Calculated properties

crystal  symmetry  method  bulk modulus [GPa]
ReScMgN4  #62  r²SCAN  135
V2MnB2  P4/mbm  r²SCAN  297